Computed values

tetragonal BaCdAsF in P4/nmm; r2SCAN; highest polar longitudinal frequency 327 cm-1
cubic Ga4As3P in P-43m; r2SCAN; highest polar longitudinal frequency 355 cm-1
Zn4MnTe5 in Cm; r2SCAN+rVV10 and PBEsol+U; highest polar longitudinal frequency 214 cm-1
monoclinic AgMgGaSe3 in Cm; r2SCAN and r2SCAN+rVV10; highest polar longitudinal frequency 333 cm-1
monoclinic NaCoH2BP2O9 in P2_1/c; r2SCAN+U and HSE06; highest polar longitudinal frequency 3592 cm-1
MgZn2Se3 in Cc; r2SCAN; highest polar longitudinal frequency 316 cm-1
tetragonal KMoO(PO4)Cl in P4/nmm; r2SCAN+U and HSE06 (remark: has imaginary modes); highest polar longitudinal frequency 1178 cm-1
monoclinic SrCa4O5 in C2/m; r2SCAN; highest polar longitudinal frequency 553 cm-1
orthorhombic strontium zinc oxide in Pnma; r2SCAN; highest polar longitudinal frequency 654 cm-1
monoclinic Cd2OS in Cm; r2SCAN; highest polar longitudinal frequency 468 cm-1
spinel MnRh2O4; r2SCAN+U and HSE06; highest polar longitudinal frequency 635 cm-1
tetragonal LaBiO4 in I4_1/a; r2SCAN; highest polar longitudinal frequency 656 cm-1
rhombohedral C18H6Mg3O12 in R-3; r2SCAN and r2SCAN+rVV10; highest polar longitudinal frequency 3166 cm-1
orthorhombic BaLaCuSe3 in Pnma; r2SCAN and r2SCAN+rVV10; highest polar longitudinal frequency 216 cm-1
Fe(SeO4)F in C2/c; r2SCAN+U and HSE06; highest polar longitudinal frequency 975 cm-1
hexagonal Sr3Co(CN)3 in P6_3/m; r2SCAN; highest polar longitudinal frequency 1764 cm-1
orthorhombic osmium tetrachloride in Cmmm; r2SCAN+rVV10 and HSE06; highest polar longitudinal frequency 394 cm-1
monoclinic SmSnF7 in P2_1/c; r2SCAN; highest polar longitudinal frequency 647 cm-1
tetragonal americium oxychloride in P4/nmm; PBEsol+U; highest polar longitudinal frequency 540 cm-1
rhombohedral Rb2Ti(IO3)6 in R-3; r2SCAN; highest polar longitudinal frequency 833 cm-1
Ru2TiSi in Fm-3m; r2SCAN; highest polar longitudinal frequency 383 cm-1
monoclinic CaGa4O7 in C2/c; r2SCAN; highest polar longitudinal frequency 833 cm-1
hexagonal CaIn2As2 in P6_3/mmc; r2SCAN and r2SCAN+rVV10; highest polar longitudinal frequency 233 cm-1
Sr2CoTeO6 in P21/c; r2SCAN+U and HSE06; highest polar longitudinal frequency 740 cm-1
α-calcium pentafluoroaluminate; r2SCAN; highest polar longitudinal frequency 800 cm-1
rhombohedral RbIn3Cr2O8(OH)6 in R-3m; r2SCAN; highest polar longitudinal frequency 3637 cm-1
tetragonal NiCoTeO6 in P4_2nm; PBEsol+U; highest polar longitudinal frequency 723 cm-1
MgGa2SnN4 in I-42m; r2SCAN; highest polar longitudinal frequency 720 cm-1
tetragonal CuGa4AlTe8 in P-42m; r2SCAN and r2SCAN+rVV10; highest polar longitudinal frequency 323 cm-1
Y2Se3 in Fddd; r2SCAN and r2SCAN+rVV10; highest polar longitudinal frequency 250 cm-1
rhombohedral indium monosulfide in R3m; r2SCAN and r2SCAN+rVV10; highest polar longitudinal frequency 316 cm-1
KBiW2O8 in C2/c; r2SCAN; highest polar longitudinal frequency 935 cm-1